First-principles data

[PBEsol] VCo2Ga3 in P4/mmm, neutral Co-on-V antisite, 24-atom cell: density of states within about 0.4 eV of the Fermi energy = 0.722 states/eV per atom, DOS spin polarization near E_F = -9.06 %, total spin moment per cell = 1.675 μ_B, maximum spin magnetic moment on a single atom = 0.924 μ_B
[r²SCAN+SOC] La2Pd2In in No. 127, Pt atom occupying a Pd lattice site, on 1 of 12 sublattice sites: ΔE_sub = -0.63 eV
[PBEsol] ScPdNiSi3 in No. 12, Ag atom occupying a Pd lattice site, on 1 of 8 sublattice sites: density of states within about 0.4 eV of the Fermi energy = 0.384 states/eV per atom
[WC] Zr5ZnSn3 in P63/mcm: density of states within about 0.4 eV of the Fermi energy = 0.737 states/eV per atom
[PBEsol] LiBaAlF6 in No. 149, (11-20) surface plane, 10.3 Å thick film: calculated electronic band gap = 6.20 eV
[PBEsol+DMFT] Cr3N in P312, neutral He interstitial, 24-atom cell: highest long-lived on-site d-electron moment in the paramagnetic (PM) phase = 0.433 μ_B, maximum equal-time d-shell moment = 2.068 μ_B
[r2SCAN] SrGa2S4 in I422: conduction-band effective mass = 0.43 mₑ
[vdW-DF-cx] Y2PdGa2 in No. 12, Zn atom occupying a Ga lattice site (4-fold site), x_Zn = 8.33%: density of states within about 0.4 eV of the Fermi energy = 0.756 states/eV per atom
[r²SCAN+rVV10] Mn3Si in No. 225 (remark: doubtful: the cell isn't fully relaxed): density of states within about 0.4 eV of the Fermi energy = 0.514 states/eV per atom, DOS spin polarization near E_F = 98.55 %, maximum spin magnetic moment on a single atom = 2.967 μ_B; vs expt.: ordered moment = 1.7 μB (DO3, for Mn, B site, neutron diffraction)
[HSEsol] Hf5CuZn4 in P4/mmm, (110) surface, 9.2 Å film: calculated electronic band gap = 0.00 eV
[evGW@r²SCAN] RuCd2C6N6 in No. 162, P atom occupying a N lattice site, on 1 of 18 sublattice sites: calculated widest DOS gap near the Fermi level E_F = 4.292 eV, calculated electronic gap between occupied and empty levels = 4.292 eV
[r²SCAN+D3(BJ)-ATM] Y5Ge3C in P63/mcm, Sn substituting for Ge, 8.33% Sn: density of states within about 0.4 eV of the Fermi energy = 0.454 states/eV per atom
[HSE06] V2FePt3 in No. 65, (010) surface plane, 5.7 Å thick film (remark: not the ground state): density of states within about 0.2 eV of the Fermi energy = 0.399 states/eV per atom, DOS spin polarization near E_F = -2.26 %, maximum spin magnetic moment on a single atom = 3.428 μ_B
[r2SCAN] MnCo2Ga3 in No. 123, (110) surface plane, 3.9 Å thick film (remark: doubtful): work function φ = 4.44 eV
[r²SCAN+SOC] RuCuAl2 in No. 225: density of states within about 0.2 eV of the Fermi energy = 0.383 states/eV per atom, average v_F = 7.137 10⁵ m/s
[HSE06] Cs4RbKSb2 in P-6m2: calculated widest DOS gap near the Fermi level E_F = 0.671 eV, calculated electronic gap between occupied and empty levels = 0.671 eV